First-principles data

According to DFT-r2SCAN, an O atom (bonded to 1 In and 2 Ga; 3.74 Å from the defect) at interstitial H (charge -1; as H on metal; nearest metals In at 2.0 Å, In at 2.0 Å, Ga at 2.6 Å, Zn at 3.2 Å and In at 3.3 Å) in In-Ga-Zn oxide (amorphous, 2:3:1 metal atomic ratio) (remark: such values missed their lab check; a learned potential made the glass; usually not the lowest form at this charge) has a ¹⁷O QCC (C_Q) of 6.24 MHz and a quadrupole asymmetry parameter η of 0.33.
According to DFT-r2SCAN, an O atom (of a hydroxyl; neighbours Ga at 2.02 Å (which has 6 O), In at 2.26 Å (5 O), In at 2.35 Å (7 O); H at 0.994 Å; 0.99 Å from the defect) at interstitial H (charge -1; as a hydroxyl; nearest metals Ga at 2.3 Å, Ga at 2.5 Å, In at 2.5 Å, Ga at 2.9 Å and In at 3.0 Å) in In-Ga-O in the amorphous phase (In:Ga at. ratio 1:2) (remark: such values missed their lab check; a learned potential made the glass; metals trap two of the electrons, and in HSE06 such forms are almost never as stable as charge +1; includes a lasting rearrangement of the glass) has a ¹⁷O QCC (C_Q) of -4.13 MHz and a quadrupole asymmetry parameter η of 0.63.
According to HSE06 on r2SCAN geometries, an O atom (bonded to 1 In and 2 Ga; 2.39 Å from the defect) at an O vacancy (charge +2; the missing O was bonded to 1 In and 2 Ga; nearest metals Ga at 1.7 Å, In at 2.3 Å, Ga at 2.9 Å, Ga at 3.0 Å and In at 3.5 Å) in In-Ga-Zn oxide (amorphous, 3:2:1 metal atomic ratio) (remark: such values missed their lab check; a learned potential made the glass) has a ¹⁷O QCC (C_Q) of 5.19 MHz.
According to DFT-r2SCAN, an O atom (bonded to 2 In and 2 Zn; 3.15 Å from the defect) at an O vacancy (charge 0; the missing O was bonded to 4 Zn; nearest metals Zn at 1.6 Å, Zn at 1.8 Å, Zn at 1.8 Å, Zn at 2.2 Å and Zn at 2.7 Å) in amorphous In-Zn oxide (In:Zn = 1:5) (remark: such values missed their lab check; a learned potential made the glass; it may ionize in a larger cell) has a ¹⁷O QCC (C_Q) of -2.77 MHz and a quadrupole asymmetry parameter η of 0.34.